Formula  Symmetry  Case  Theory  Remark  Result
cubic lithium fluoride  Fm3̄m, cubic  neutral F vacancy defect (v_F), 54-atom cell, Li-rich  r2SCAN  doubtful: it includes the strain energy of another functional's geometry  formation energy 1.08 eV
1T-SnSe2  P-3m1  sheet, 4 layers  PBE+D3(BJ)  -  cleavage energy 0.38 J/m²
monoclinic ordered Ga₀.₂₅Al₀.₇₅N  Cm, monoclinic  neutral Ga vacancy defect (v_Ga), under -2.25% of biaxial strain in the (001) plane ({10-11} on the underlying hexagonal axes), 32-atom cell, from the pure elements  SevenNet-0 (machine-learned potential)  -  formation energy 6.32 eV
Fe2CoNiB2  Fmm2  (110) surface, 3.5 Å film  LDA  -  work function 4.91 eV
rhombohedral ordered AlP₀.₅As₀.₅  R3m, rhombohedral  Zn-for-Al substitution (Zn_Al) (next to 3 As and 1 P), 1 in 16  PBE  -  lattice constant a 3.958 Å; lattice constant c 39.16 Å; mean distance from the doped site to its 4 nearest neighbours 2.447 Å; change in volume per atom -0.143 %
monoclinic ordered Ge₀.₀₆₂₅Si₀.₉₃₇₅  Cm, monoclinic  neutral Si vacancy defect (v_Si) (site 7 of 15), 48-atom cell  r2SCAN  doubtful: the moment doesn't fit the electron count, so bands are partly filled on this k-mesh  calculated gap between filled and empty levels 0.000 eV
monoclinic PtFeSi₂  P2₁, monoclinic  (001)-oriented surface, 9.4 Å film  rev-vdW-DF2  doubtful  work function 5.13 eV
monoclinic Al₃Cu₂Ni  P2/m, monoclinic  Fe-for-Ni substitution (Fe_Ni), 1 in 4  PBE  -  lattice constant a 5.114 Å; lattice constant b 4.167 Å; lattice constant c 7.219 Å; mean distance from the doped site to its 8 nearest neighbours 2.522 Å; change in volume per atom -0.195 %
orthorhombic ordered Si₀.₅Ge₀.₅  Pmma, orthorhombic  neutral Si vacancy defect (v_Si), under +3% of biaxial strain in the (010) plane ({110} on the underlying cubic axes), 32-atom cell  PBEsol  doubtful  net spin moment of the cell 0.370 μB; largest spin moment on one atom 0.044 μB
monoclinic NbAsP  C2/m, monoclinic  (100)-oriented surface, 15.8 Å film  PBEsol  -  work function 3.75 eV
monoclinic Ga₃P₂As  Cm, monoclinic  (010)-oriented surface, 5.8 Å film  PBE0@PBE  -  electron affinity 4.39 eV
orthorhombic IrCoHfSi₂  Cmme, orthorhombic  -  r2SCAN  -  net magnetic moment 0.09 μB per atom
scheelite hafnium germanate  -  vanadium-for-Hf substitution, 1 in 4  TASK  -  net spin moment of the cell 1 μB; largest spin moment on one atom 1.194 μB
rhombohedral ordered InP₀.₅Sb₀.₅  R3m, rhombohedral  (112̄0)-oriented surface, 4.4 Å film  PBEsol  -  ionization potential 5.09 eV
orthorhombic Rb₂FCl  Pma2, orthorhombic  -  PBE  -  volume 33.0 Å³ per atom
trigonal CSi₂  P3m1, trigonal  (112̄0)-oriented surface, 6.4 Å film  PET-OMat-S (machine-learned potential)  -  surface energy 1.31 J/m²